formula, space group, case, functional, remark, result
gas-phase reaction HCl + Si(NH2)(OSiH3)3 → NH3 + SiCl(OSiH3)3, -, second reactant: a molecular model of an amino group on oxide; surface modeled: silicon oxynitride, PBE0-D3(BJ)//ωB97X-D3(BJ), not checked against measurements, activation enthalpy ΔH‡ at 298 K for the singlet pathway from isolated reactants -3.3 kJ/mol
Ru, P63/mmc, interstitial B, r²SCAN + defect scattering theory, -, orientationally averaged specific residual resistivity (dilute limit) 2.69 μΩ cm per at.%; specific residual resistivity along the a axis (dilute limit) 2.96 μΩ cm per at.%; specific residual resistivity along the c axis (dilute limit) 2.15 μΩ cm per at.%
alpha-Al2O3, R-3c, "interstitial O next to interstitial O, charge -1, spin 1/2, about C1 symmetry, nucleus: Al with 6 O at 1.84 to 2.04 Å, 1.85 Å from the atom with the most spin", PBEsol on HSE06 geometries, this charge is never the stable one, e²qQ/h of ²⁷Al -5.46 MHz; ∫(ρ↑ − ρ↓) dV over the atom's Voronoi cell -0.005 electrons
atomic Al adsorbed on Al/Ni-terminated NiAl(110), -, -, r²SCAN+rVV10//rev-vdW-DF2, the same calculation in rev-vdW-DF2 missed its lab check, formation energy with respect to Al(s) 0.28 eV
"W (110), bare", -, "reaction HfCp2Me2 → C12H15Hf* + H* (by C-H scission; HfCp2Me2 = bis(cyclopentadienyl)dimethylhafnium), simulation cell cross-section 1.13 nm²", r²SCAN+rVV10, not checked against measurements; other bonds change too, adsorbed-product state energy with respect to the isolated reactants (with annealing of the surface) -4.89 eV
otherwise H-covered Ge(001)-2×1, -, "reaction SnH3* → SnH* + H2(g) (elimination from an adsorbed fragment; the group's H leaves with one of its own H atoms) at the two atoms of one dimer (Ge-SnH3 and Ge-H), 2.56 nm² cell", HSE06-D3(BJ)//r²SCAN+rVV10, not checked against measurements; a higher saddle may lie on the way; a lower path may exist; the surface rearranged as it relaxed, "E_act 1.45 eV; energy barrier of the reverse surface reaction, from adsorbed products 0.92 eV"
low-density non-crystalline InGaZnO4 (mass density 4.75 g/cm³), -, "O atom (bonded to 1 In, 1 Ga and 2 Zn at 1.93 to 2.17 Å), quenched, defect-free, sample ID 7", LAK on r²SCAN geometries, such values missed their lab check; a learned potential made the glass, ¹⁷O QCC (C_Q) 2.59 MHz
"dimerized Si(100) (2×1) with a monolayer of H, one on each dimer atom", -, "C atom (in C2HF3O2; bonded to 2 O and C, and to Si of the surface) of reacted CF3COOH (inserted into a surface Si-Si bond), areal coverage of 0.85 per square nanometer", PBEsol ΔSCF on r²SCAN+rVV10 geometries, not checked against measurements; other products may be lower, C 1s binding energy shift relative to C bonded to 2 O and C in gas-phase CF3COOH -3.76 eV
bare MgO(100), -, "ligand transfer O* + Hacac → O-H* + acac*, which hands acac to a top Mg atom (originally bonded to 5 O), 1.41 nm² cell", rev-vdW-DF2//r²SCAN+rVV10, not checked against measurements, binding energy of the reactant on the surface before reaction (negative if bound) -0.75 eV; reaction energy referenced to the separated reactants -1.09 eV
LuCd2, P6/mmm, "single-crystalline, (10-11) top surface, in-plane current with I ⟂ [-12-10], specularity parameter p = 0 at all surfaces", PBEsol + a Boltzmann size-effect model, not checked against measurements; its bulk resistivity comes from a calculation that missed its lab check; the phonons aren't converged; the lattice has imaginary phonons at 295 K in one or more functionals, square-wire resistivity at 295 K and 5 nm linewidth 41.6 uOhm cm; square-wire resistivity at 295 K and 10 nm linewidth 28.3 uOhm cm; square-wire resistivity at 295 K and 20 nm linewidth 21.8 uOhm cm
single Li atom on free-standing ML 1H-MoSe2 with a pair of nearest-neighbour vacant Se columns, -, -, r²SCAN+rVV10, not checked against measurements; assumes that the spin changes freely, trans-sheet penetration energy barrier measured from the as-landed position 1.30 eV
baddeleyite-type HfO2, -, "molybdenum interstitial defect (Mo_i), M_tot = 1 μ_B at q = +1, M_tot = 0 μ_B at q = 0", HISS + one-dimensional multiphonon theory with HSE06 coupling, "the spin is unsure; other routes probably dominate; such values missed their lab check badly, and real capture can be far faster", "σn (direct multiphonon, 300 K, q = +1) 2.1e-15 cm²"
electron-induced loss of a singly charged oxygen cation from gas-phase SiOCl2 leaving neutral SiCl2 and 2 free electrons, -, -, CCSD(T)//ωB97X-D3(BJ), not checked against measurements, thermochemical threshold at 0 K 18.96 eV
wurtzite AlN, P63mc, "La on Al's site, neutral, 1e20 defects/cm³, averaged over directions", PBEsol (partly with r²SCAN force constants) + T-matrix and Boltzmann transport, "the same calculation in r2SCAN missed its lab check; from a small supercell, whose images affect the defect strongly", phonon thermal conductivity at 300 K with mean free paths limited to 20 nm by boundary scattering 26.9 W m⁻¹ K⁻¹; phonon thermal conductivity at 300 K with mean free paths limited to 100 nm by boundary scattering 52.7 W m⁻¹ K⁻¹; phonon thermal conductivity at 300 K with mean free paths limited to 1000 nm by boundary scattering 74.8 W m⁻¹ K⁻¹
wurtzite Al0.83Sc0.17N with In on 4.17% of the cation sites, -, "stress-free, one quasi-random Al38Sc8In2N48 cell, single domain", DFT-HSE06, the same calculation in r2SCAN+rVV10 missed its lab check, "d33 piezoelectric coefficient 9.8 pm/V; d31 piezoelectric coefficient -3.9 pm/V; d15 piezoelectric coefficient -2.9 pm/V; effective piezoelectric coefficient d33,f of a clamped film along c 6.48 pm/V"
reaction 20 Mo(s) + Mo(CH2CHCH2)Cp(CO)2(g) → 10 Mo2C(s) + MoO2(s) + 5 H2(g), -, -, rev-vdW-DF2, "this method missed its lab check, putting depositions too far uphill", electronic energy of reaction -9.21 eV; Gibbs free energy change at 200 °C for gaseous reactants and products each at 1 bar -12.23 eV; Gibbs free energy change at 300 °C for gaseous reactants and products each at 1 bar -12.58 eV; Gibbs free energy change at 400 °C for gaseous reactants and products each at 1 bar -12.96 eV
La-substituted polar orthorhombic Hf0.5Zr0.5O2 with La on 6.25% of cation sites and 1.56% of the O sites vacant to compensate it, -, "(001) film, +2% biaxial strain, Hf15Zr15La2O63 SQS cell, single domain, axis 1 = long axis, axis 3 ∥ P (fluorite reference)", DFT (LDA), not checked against measurements, "d33,f along the film normal -6.57 pm/V"
the reaction CHC* → C2* + H* on Mo(111), -, -, r²SCAN+rVV10//rev-vdW-DF2, not checked against measurements, reaction energy with each species adsorbed separately -0.37 eV
"O–Zn pair (neutral atoms, isolated)", -, "lowest state identified, spin-unrestricted SCF", scalar-relativistic r²SCAN, -, excess of α over β electrons at an interatomic distance of 0.9 Å 0.00; excess of α over β electrons at an interatomic distance of 1 Å 0.00; excess of α over β electrons at an interatomic distance of 1.1 Å 0.00; excess of α over β electrons at an interatomic distance of 1.2 Å 0.00; excess of α over β electrons at an interatomic distance of 1.3 Å 0.00; excess of α over β electrons at an interatomic distance of 1.4 Å 0.00
gaseous Ru(C2H4)(CO)4, -, name: tetracarbonyl(ethylene)ruthenium, ωB97M-V without VV10//ωB97X-D3(BJ), not checked against measurements, isotropic static electronic polarizability 18.0 Å³
Si_Ir in Ir(111) (site depth 4.4 Å), -, -, rev-vdW-DF2, -, Si height above the topmost atoms of the clean surface -4.42 angstrom; displacement Δr of Si from its nominal lattice site 0.02 angstrom; nearest Si–Ir separation 2.71 angstrom; AIM atomic charge q_Si 0.92 e; maximum atomic displacement d_max in the host 0.02 angstrom
Ni2GeP, Pbcm, "r²SCAN geometry, cell setting with c < b < a", LAK + Boltzmann transport with a constant mean free path, not checked against measurements, "transverse orbital magnetoresistance ratio averaged over three axes for field times mean free path of 100 T nm 4.3 %; transverse orbital magnetoresistance ratio averaged over three axes for field times mean free path of 1000 T nm 78 %; longitudinal Lorentz-force magnetoresistance Δρ/ρ0 (three-axis mean, B × mean free path = 100 T nm) 2.3 %; longitudinal Lorentz-force magnetoresistance Δρ/ρ0 (three-axis mean, B × mean free path = 1000 T nm) 28 %"
Re(0001) with 1.0 Br per nm² on its terrace, -, "etch step *ReBr + *Br → ReBr2(g) (the Re is an adatom, and takes Br from the terrace), 1.05 nm² cell", rev-vdW-DF2//r²SCAN+rVV10, not checked against measurements; a higher saddle may lie on the way; the open-shell product is less sure, "overall activation energy with desorption included, taken as the largest climb from any state to a later one 6.52 eV"
aqueous speciation reaction [TaO(OH)3(H2O)2] + C3H7NO2 = [Ta(C3H7NO2)(OH)5] + H2O, -, "ligand, in any protonation state: β-alaninate", r²SCAN-D4/SMD//B3LYP-D4 with no outer waters, "not checked against measurements, and ωB97M-V/SMD's mean absolute error on binding constants is 8.1 log units", log K value for the reaction at 25 °C 4.5
the gas-phase dissociative ionization e⁻ + YH2 → YH + H⁺ + 2 e⁻, -, -, PBE0-D3(BJ)//ωB97X-D3(BJ), not checked against measurements, thermochemical threshold at 0 K 16.35 eV
non-crystalline In-Ga oxide of metal composition In:Ga = 3:1, -, "O atom (bonded to 3 In; 3.33 Å from the defect) at an O vacancy holding one H (charge +1; as H on metal; the missing O was bonded to 3 In and 1 Ga; nearest metals Ga at 1.7 Å, In at 2.2 Å, In at 2.5 Å, Ga at 3.3 Å and In at 3.4 Å)", LAK on r²SCAN geometries, such values missed their lab check; a learned potential made the glass, ¹⁷O QCC (C_Q) 3.81 MHz
Ca6Cu2Sn7, C2/m, "crystal structure from r²SCAN, cell edges b, c, a in order of increasing length", HSE06 + Boltzmann transport with a constant relaxation time, "the same calculation in r2SCAN missed its lab check on Hall coefficients for a constant mean free path; so anisotropic that a polycrystal's value can lie far from the mean; numerically unsure, as it hardly conducts in one direction", "ordinary ⟨RH⟩ (295 K, B → 0, orientation average) 7.89 ×10⁻¹⁰ m³/C"
Ta(NH2)(HI)I3* → Ta(NH2)I3* + HI* on the N-terminated ε-TaN(10-11) surface, -, -, rev-vdW-DF2, this method puts whole depositions too far uphill, reaction energy with each species adsorbed separately -1.20 eV
C on Se's site in free-standing monolayer 1T-HfSe2, -, -, rev-vdW-DF2, "depends on the cell's size; a carrier spreads over the cell; a lower bound, as the guest's own compounds aren't counted; not checked against measurements", "formation energy in the neutral charge state in the Hf-rich limit, with C referenced to graphite 1.79 eV; formation energy in the neutral charge state in the Se-rich limit, with C referenced to graphite 3.70 eV"
amorphous In-Ga-Zn-O (In:Ga:Zn = 3:2:1), -, "In atom (with a share of the trapped electrons; neighbours O at 2.16, 2.21 and 2.46 Å; nearest metal Ga at 3.00 Å; 1.43 Å from the defect) at an O vacancy (charge 0; the missing O was bonded to 3 In and 1 Ga; nearest metals In at 1.4 Å, Ga at 2.1 Å, In at 2.3 Å, In at 2.6 Å and Zn at 3.3 Å)", DFT-r2SCAN, "such values missed their lab check, which had only other elements; a learned potential made the glass; it may ionize in a larger cell; the sign means little, as η is near 1", quadrupole coupling constant C_Q of ¹¹⁵In 273 MHz; quadrupolar asymmetry parameter ηQ 0.94
amorphous In-Ga-Zn-O (In:Ga:Zn = 5:1:3), -, "O atom (bonded to 2 In and 1 Ga; 2.66 Å from the defect) at an O vacancy holding one H (charge +1; as H on metal; the missing O was bonded to 3 In and 1 Ga; nearest metals Ga at 1.8 Å, In at 2.2 Å, In at 2.3 Å, In at 2.3 Å and In at 3.4 Å)", LAK on r²SCAN geometries, such values missed their lab check; a learned potential made the glass, ¹⁷O QCC (C_Q) 3.46 MHz
"threefold-coordinated Si atom bonded to two Si and one O, close to the Al2O3/Si(001) interface", -, "0.6 Å into the Si from interface 2, the lower (001) face of Si against Al2O3, total charge +1, reaction: Si-H + H in a bond of the channel → bare Si + H2", r²SCAN + transition-state theory with a kT/h prefactor, one path at one site in one model; the same calculation in HSE06 missed its lab check, log10 of the ZPE-corrected forward rate constant in s⁻¹ at 125 °C 1.4; log10 of the ZPE-corrected forward rate constant in s⁻¹ at 400 °C 6.3; common logarithm of the zero-point-corrected back-reaction rate in s⁻¹ at 125 °C 2.2; common logarithm of the zero-point-corrected back-reaction rate in s⁻¹ at 400 °C 6.8